{"compound": "PtPdSi", "space_group": "I-4m2", "system": "(100) surface, 8.1 Å film", "method": "PBE", "electron work function [eV]": 4.98}
{"compound": "Ni2PtFe", "space_group": "No. 47", "system": "(110) face, film thickness 6.3 Å", "method": "LDA", "electron work function [eV]": 5.52}
{"compound": "1T-TiSe2", "space_group": "No. 164", "system": "two-dimensional (2D) nanosheet, layer count 4", "method": "PBE+D3(BJ)", "electron work function [eV]": 5.34}
{"compound": "WN", "space_group": "No. 186", "system": "(10-10) face, film thickness 10.0 Å", "method": "PBE", "electron work function [eV]": 4.71, "measured": "WN (phase not stated): work function = 5 eV"}
{"compound": "Al5Ag", "space_group": "No. 12", "system": "(100) face, film thickness 21.0 Å", "method": "r2SCAN+rVV10", "electron work function [eV]": 4.13}
{"compound": "Sn4PbSe5", "space_group": "No. 139", "system": "(100) face, film thickness 6.3 Å", "method": "PBE", "electron work function [eV]": 4.16}
{"compound": "HfTe2", "space_group": "No. 164", "system": "two-dimensional (2D) nanosheet, number of layers: 1", "method": "vdW-DF-cx", "electron work function [eV]": 4.82}
{"compound": "NiCoHfSi2", "space_group": "No. 119", "system": "(100) face, film thickness 7.5 Å", "method": "RPBE", "electron work function [eV]": 4.32}
{"compound": "RuCuAl", "space_group": "F-43m", "system": "(110) surface, 9.9 Å film", "method": "PBEsol", "electron work function [eV]": 3.79}
{"compound": "IrW", "system": "slab model of the (100) surface, roughly 11 Å in thickness, outermost Ir sites occupied by Ru", "method": "LDA", "electron work function [eV]": 5.06}
{"compound": "Sb4S3Te3", "system": "neutral Sb vacancy (next to 5 S and 1 Te) in a sheet, 20-atom cell", "method": "PBEsol", "remark": "doubtful", "electron work function [eV]": 6.22}
{"compound": "TaHfSe4", "system": "Bi_Se (next to 2 Hf and 1 Ta) in a sheet, with 12.5% bismuth", "method": "r²SCAN", "remark": "doubtful", "electron work function [eV]": 4.95}
{"compound": "TaSTe", "space_group": "No. 160", "system": "two-dimensional (2D) nanosheet, number of layers: 1", "method": "LDA", "remark": "doubtful", "electron work function [eV]": 4.99}
{"compound": "TiTaCAl", "space_group": "R3m", "system": "(11-20) surface, 4.6 Å film", "method": "optB88-vdW", "electron work function [eV]": 4.06}
{"compound": "Co2TaTiSi2", "space_group": "No. 31", "system": "(100) face, film thickness 7.3 Å", "method": "PBE", "electron work function [eV]": 4.54}
{"compound": "Pd", "system": "slab model of the (10-10) surface, roughly 9 Å in thickness, outermost Pd sites occupied by Pt", "method": "PBE", "electron work function [eV]": 5.78}